Calculated properties

We ran B2GP-PLYP-D3(BJ)//ωB97X-D3(BJ) on electron-impact ion-pair formation from gas-phase W(CO)4(N2) producing W(CO)4⁻ and N2⁺ (remark: not checked against measurements) and found that its 0 K thermochemical limit for the reaction is 14.69 eV.

When pyridine adsorbed on hydroxylated bixbyite Y2O3(111), with 3.1 bridging OH per nm² (molecularly adsorbed at 0.52 per nm²) is calculated with r2SCAN+rVV10, the surface deformation energy is 0.16 eV, the deformation energy of the adsorbate is 0.01 eV, the ΔE_int of the deformed adsorbate and slab is -1.27 eV and the change in nonlocal dispersion energy on adsorption is -0.39 eV.

When an interstitial Li in organosilicate glass (SiCOH) where methyl groups number one-third of the Si atoms (in charge state +1, mean value across supercells) is calculated with HSE06 on r2SCAN geometries (remark: not checked against measurements; the glass is a bond-switching model), the barrier for 10 Å migration out of its deepest site is 0.76 eV.

When gaseous MoCp(NO) (name: (cyclopentadienyl)(nitrosyl)molybdenum) is calculated with ωB97M-V without VV10//ωB97X-D3(BJ) (remark: not checked against measurements; a ground state's spin is unsure; spin-contaminated), the orientationally averaged static electronic polarizability is 16.9 Å³.

When interstitial C in diamond cubic Si (space group Fd-3m) (in its lowest form at each charge) is calculated with DD-r2SCAN, the lowest principal value of the force dipole tensor at defect charge q = +1, Fermi level at the top of the valence band (positive when it dilates the crystal) is -3.6 eV, the median eigenvalue of Pij for q = +1 and EF = Ev (positive = lattice expansion) is 6.4 eV and the largest principal value of the elastic dipole tensor in charge state +1 with the Fermi level at the VBM (positive for lattice expansion) is 15.0 eV.

We ran PBE0-D3(BJ)//ωB97X-D3(BJ) on the gas-phase dissociative ionization e⁻ + GeCl3(NMe2) → GeCl3⁺ + NMe2 + 2 e⁻ (remark: not checked against measurements) and found that its 0 K thermochemical limit for the reaction is 11.44 eV.

When Mo2CoB2 (space group Immm) is calculated with TASK (remark: not checked against measurements), the areal ballistic conductance for transport normal to the (001) plane is 0.586 ×10¹⁵ S/m², the areal ballistic conductance for transport normal to the (100) plane is 0.728 ×10¹⁵ S/m², the areal ballistic conductance for transport normal to the (010) plane is 0.801 ×10¹⁵ S/m², the areal ballistic conductance for transport normal to the (110) plane is 0.747 ×10¹⁵ S/m², the areal ballistic conductance for transport normal to the (101) plane is 0.711 ×10¹⁵ S/m² and the areal ballistic conductance for transport normal to the (011) plane is 0.747 ×10¹⁵ S/m².

When an O atom (neighbours Zn at 1.92 Å (which has 4 O), Zn at 2.05 Å (5 O), In at 2.10 Å (4 O), In at 2.36 Å (6 O); 2.94 Å from the defect) at an O vacancy (charge +1; the missing O was bonded to 2 In, 1 Ga and 1 Zn; nearest metals Zn at 2.2 Å, In at 2.2 Å, In at 2.4 Å, Ga at 2.8 Å and Zn at 3.2 Å) in amorphous InGaZnO4 (a-InGaZnO4) is calculated with LAK on r2SCAN geometries (remark: a learned potential made the glass; it may ionize in a larger cell; this form is never the stable one in HSE06), the s contribution to the local spin moment in the PAW sphere is 0.007 electrons and the p-projected spin density integrated over the atomic PAW sphere is 0.063 electrons.

When an N atom (bonded to O and N, and to 2 Mo of the surface) of intact adsorbed N2O on (110) surface of molybdenum with a 2×1 superstructure of oxygen in threefold hollows at half-monolayer coverage (areal coverage of 0.89 per square nanometer) is calculated with RPBE ΔSCF on r2SCAN+rVV10 geometries (remark: at best metastable, as a reacted form is lower), the N 1s core-level binding energy relative to EF (calibrated against one experimental peak) is 400.49 eV.

When removal of one neutral chlorine atom from GeF2Cl⁺ in vacuum to leave GeF2⁺ is calculated with ωB97M-V//ωB97X-D3(BJ) (remark: not checked against measurements), the ΔE of dissociation at 0 K is 3.68 eV.

We ran r2SCAN+rVV10 on tetragonal P42/nmc Hf0.5Zr0.5O2 co-doped with Sc on 6.25% of cation sites and F on 3.12% of anion sites (unstressed, disorder represented by a single Hf15Zr15Sc2O62F2 quasirandom cell) (remark: this method missed its lab check) and found that its ΔE vs. Pca2_1 is 57.4 meV per formula unit.

We ran r²SCAN on wurtzite-type Al0.75Sc0.25N with lanthanum substituted on 16.7% of the cation sites ((0001) layer biaxially strained by -2%, one Al28Sc12La8N48 quasirandom cell, no configurational averaging) (remark: not checked against measurements) and found that its a-axis lattice parameter is 3.302 Å and its c-axis lattice constant is 5.326 Å.

We ran r²SCAN on an undercoordinated C atom with three Si neighbours near the interface of 4H-SiC/SiO2 on the polar faces of the 4H-SiC (0.8 Å into the 4H-SiC from interface 2, the C face, (000-1), of 4H-SiC against SiO2, total charge 0, reaction: C-H + H′2 → C-H′ + HH′) (remark: one path at one site in one model; the same calculation in HSE06 missed its lab check) and found that its Ea (forward) is 3.59 eV, its reverse energy barrier is 3.59 eV and its reaction energy (negative = exothermic) is 0.00 eV.

We ran HSE06-D3(BJ)//r2SCAN+rVV10 on bis(ethylcyclopentadienyl)ruthenium adsorbed on a full inhibitor layer of (dimethylamino)trimethylsilane (bound by SiMe3(NMe2) + H* → SiC3H9* + C2H7N; 3.0 per nm²), less one molecule per cell, on hydroxylated m-ZrO2(-111) surface (4.5 bridging OH/nm²) (simulation cell cross-section 1.33 nm²) (remark: not checked against measurements) and found that its adsorption energy of the intact molecule, negative when bound is -1.18 eV.

We ran rev-vdW-DF2 on the PO(a) → O(a) + P(a) dissociation step on the Rh(111) facet and found that its O-P bond length in the transition state (breaking bond) is 2.12 Å, its transition-state imaginary-mode wavenumber with immobile slab atoms, sign dropped is 288 cm^-1, its net Bader charge of the adsorbate at the transition state is -0.38 e and its zero-point energy correction to the forward activation energy is -0.04 eV.

We ran r2SCAN+rVV10 on the reaction Si-N + NH3 → Si-NH2 + H-N of one molecule with one Si-N bond in hydrogenated amorphous silicon nitride (SiN:H) with 20% H (modelled as Si44N62H26) (at one 1.78 Å bond picked for a low transition state, with the attacked Si bonded to 1 H and 3 N, and the leaving N to 3 Si at angles of 107° and 120° to the bond) (remark: this method missed its lab check on reaction energies; the glass is a bond-switching model) and found that its ΔG of reaction at 25 °C, 1 bar per gas is -0.22 eV, its ΔG of reaction at 400 °C, 1 bar per gas is 0.39 eV and its ΔG of reaction at 900 °C, 1 bar per gas is 1.16 eV.

When F_i defect in amorphous In-Ga-Zn oxide, cation ratio In:Ga:Zn = 3:1:2 (site of a twofold-coordinated fluoride anion at charge -1, F–Ga and F–In distances of 1.83 and 2.24 Å respectively, Fermi energy at the conduction band edge, with respect to ½F2) is calculated with r²SCAN (remark: a learned potential made the glass; not checked against measurements; one site in one model), the E^f (q = -1) is -2.97 eV.

We ran PBEsol (partly with r2SCAN force constants) + T-matrix and Boltzmann transport on Sc on C's site in 3C-SiC (space group F-43m) (charge +3, Sc relaxed off the site, like an interstitial beside a vacancy, no free-carrier scattering) (remark: the same calculation in r2SCAN missed its lab check on dopants that give free carriers; the defect's scattering is probably a little low; from a small supercell, whose images affect the defect strongly) and found that its concentration of defects at which the phonon thermal conductivity at 300 K falls by 10% is 2.3e+18 per cm³ and its concentration of defects at which the phonon thermal conductivity at 300 K falls by 50% is 3.2e+19 per cm³.

When As substituting for Si at the coincidence interface of B20 CoSi(001) with O-terminated α-quartz SiO2(0001) (one solute atom per 1.54 nm², matched at 8:7 surface cells, rotated by 0°, SiO2 strained by 2.9% and 1.8%) is calculated with PBEsol (remark: not checked against measurements; an idealized interface, with no sites tried inside the SiO2; the partner has distorted; the host has moments that may be an artifact; the interface was relaxed in a higher electronic state), the E_seg,min (from a substitutional site in bulk CoSi, negative if bound) is -0.79 eV.

When the band of the symmetric Si-O stretch of OH bonded to Si (mixed with the motion of the slab's own bonds; one mode per cell) at the reacting site after the step O-H* + SiMe3Cl → O-SiMe3* + HCl on OH-terminated amorphous SiO2 (4.1 OH nm⁻²) (supercell cross-section 1.5 nm²) is calculated with PBEsol (remark: one small patch, and a learned potential made the glass; the product may have lower forms), the mean length of the bonds involved in the stretch is 1.635 Å.

We ran r2SCAN+rVV10 on the reaction Mo(NtBu)2(NMe2)2 → Mo(NtBu)2(NMe2)* + NMe2* (Mo(NtBu)2(NMe2)2 = bis(tert-butylimido)bis(dimethylamido)molybdenum) at a full inhibitor layer of butanethiol (bound by BuSH → C4H9* + S* + ½ H2; 2.7 per nm²), less one molecule per cell, on clean W(110) surface (simulation cell cross-section 1.48 nm²) and found that its QTAIM charge of the reacting Mo atom at the transition state is 2.05 e and its QTAIM charge of the reacting N atom at the transition state is -1.21 e.

When gaseous TaF4(NCO) (name: tetrafluoro(isocyanato)tantalum) is calculated with ωB97M-V//ωB97X-D3(BJ) (remark: not checked against measurements), the vertical ionization energy is 12.25 eV, the adiabatic ionization energy is 10.87 eV, the EA_vert is 0.96 eV, the AEA is 1.49 eV and the vertical detachment energy of the anion is 2.73 eV.

We ran HSE06 on F on O's site in amorphous In-Ga-Zn oxide (In:Ga:Zn = 3:2:1) (at an O site originally bonded to Ga at 1.88 Å, Zn at 1.98 Å, In at 2.36 Å, In at 2.58 Å, Fermi level at the conduction band minimum, against ½F2 and ½O2) (remark: a learned potential made the glass; not checked against measurements; one site in one model) and found that its E^f (q = +1) is -0.82 eV.

When CO adsorbed on Ge(100)-(2×1) with one OH and one H per dimer, all OH on the same side of the row (molecularly adsorbed at 0.78 per nm²) is calculated with HSE06-D3//r2SCAN+rVV10 (remark: not checked against measurements; at best metastable, as a reacted form is lower in r2SCAN+rVV10), the Ead (negative values indicate attraction to the surface) is -0.23 eV.